{"formula": "(NH2 + H)/GaN(10-10) (one Ga-NH2 bond per top Ga, one N-H bond per top N)", "case": "surface Ga atom (bonded to 3 N, and to O of the adsorbate; 1.8 Å below the adsorbate-free surface's top heavy atom) beside reacted atomic O (turned into H2NO (with NH2 from the slab, on Ga)), coverage 1.01 per nm²", "xc": "HSE06 ΔSCF on r2SCAN+rVV10 geometries", "remark": "its lab check passed, but had no case like this; its calibration, in a metal, may not carry over; other products may be lower", "Ga 2p3/2 core-level binding energy (CLBE, from the surface's pre-adsorption vacuum level, aligned to one measured peak) [eV]": 1121.30}
{"formula": "bare β-Ga2O3 (010) surface", "case": "surface Ga atom (bonded to 5 O; 1.7 Å below the adsorbate-free surface's top heavy atom) beside reacted B2H6 (split into B2H5 (on O) and H (on Ga)), coverage 0.73 per nm²", "xc": "HSE06 ΔSCF on r2SCAN+rVV10 geometries", "remark": "its lab check passed, but had no case like this; the surface is metastable, as it has a lower form; its calibration, in a metal, may not carry over; other products may be lower", "Ga 2p3/2 core-level binding energy (CLBE, from the surface's pre-adsorption vacuum level, aligned to one measured peak) [eV]": 1123.27}